dizirconium silicide(112) surface (I4/mcm)
functional: r²SCAN
specific surface energy: 2.1 J/m²

K<sub>2</sub>AuP (potassium gold phosphide) (Cmcm)
functional: derived from AMSET without the carriers' screening of phonons (r2SCAN's bands fitted to HSE06's, with spin-orbit coupling), and from the phonons' Boltzmann equation (r2SCAN)
dimensionless figure of merit at 600 K, optimised over electron concentration, with the phonon thermal conductivity scaled from 300 K: 0.313

MgZr<sub>2</sub>N (magnesium zirconium nitride) (R-3m)
functional: r²SCAN
modulus of elasticity in shear: 42 GPa
E: 109 GPa

intermetallic Ta<sub>3</sub>Mo (Immm)
functional: r²SCAN
Allen-Dynes logarithmic average frequency ω<sub>ln</sub> calculated with the r2SCAN functional: 14.7 meV
defect-free London length λ<sub>L</sub> with the r2SCAN functional: 37 nm
ξ<sub>0</sub> (clean limit, r2SCAN): 269 nm
superconducting gap variation over the Fermi surface (r2SCAN): 51 %
λ<sub>ep</sub>⟨(ħω)²⟩ with the r²SCAN functional: 166 meV²